orthorhombic SrPb2F6(001) slab (space group Immm), 18.6 Å thick by HSE06 hybrid DFT → surface energy γ 0.3 J/m^2
orthorhombic MgHf4TiNi6 (space group Imm2) by GGA-PBEsol → volume 15 Å3/atom
tetragonal CsMnAs (space group P4/nmm) by SOGGA11 → largest single-site spin moment (m_max) 3.279 μB
tetragonal Zr4NiGa (space group I422), Zn_Ni, site fraction 1/4 by HSE06 hybrid DFT (remark: doubtful: it includes the strain energy of another functional's geometry) → energy of substitution 0.3 eV
tetragonal Ti2Pd2In(100) slab (space group P4/mbm), 14.7 Å thick by r2SCAN+SOC → density of states within about 0.2 eV of the Fermi energy 0.915 states/eV per atom
tetragonal SnTiO3 (space group P4mm) by TASK → orientationally averaged effective hole mass (harmonic average) 0.504 mₑ
K2IrBr6 (space group C2/m), (001) surface, 17.8 Å film by r2SCAN+rVV10 → work function φ 6.0 eV
tetragonal Fe8Pt(100) slab (space group I4/mmm), 8.6 Å thick by GGA-PBEsol → magnetic moment 2.4 μB per atom
tetragonal V2CoPd (space group P4/mmm) by WC → density of states within about 0.2 eV of the Fermi energy 1.148 states/eV per atom, average Fermi velocity 3.099 10⁵ m/s
tetragonal Co4Pt(110) slab (space group I4/m), 8.0 Å thick by HSE06 hybrid DFT → magnetic moment 1.7 μB per atom
monoclinic Sc2Zr3C4 (space group C2/m), Ta_Zr (6-fold site), site fraction 1/9 by vdW-DF3-opt2 (remark: doubtful: it includes the strain energy of another functional's geometry) → energy of substitution -0.1 eV
tetragonal Sc2PdAu (space group P4/mmm) by r2SCAN meta-GGA → lattice constant a 3.337 Å, c 6.692 Å, mass density 8.764 g/cm^3, ⟨dNN⟩ 2.882 Å, smallest interatomic separation 2.871 Å